Calculated properties

SOGGA run on CrZrN2 (C2/m), spins parallel finished: net spin moment = 0.54 Bohr magnetons per atom
DFT (PBEsol) run on ZrNbCAs (No. 164) finished: density of states within about 0.4 eV of the Fermi energy = 0.382 states/eV per atom
MS0 run on In3AlSb2As2 (P3m1) finished: average volume per atom = 30.3 Å³ per atom
SevenNet-l3i5 (machine-learned potential) run on K3SiH7 (P4/mbm) finished: formation energy per atom = -0.15 eV/atom
MACE-MPA-0 (machine-learned potential) run on Nb3SnTe6 (No. 182) finished: single-crystal elastic constant C44 = 15.66 GPa, Poisson's ratio (Hill) = 0.245, aggregate compressional wave velocity VP = 3.057 km s⁻¹, polycrystalline shear wave velocity = 1.777 km s⁻¹, θD from elastic constants = 190.8 K
MACE-MPA-0 (machine-learned potential) run on LaCuAl4Ge2 (R-3m) finished: wavenumber of the lowest-lying optical phonon at the Brillouin zone centre (negative if imaginary) = 63.80 cm^-1
DFT (PBEsol) run on Cd5SnSe4Te2 (No. 25) finished: formation energy per atom = -0.23 eV/atom
DFT-LDA run on HfSe (No. 63) finished: density of states within about 0.4 eV of the Fermi energy = 0.321 states/eV per atom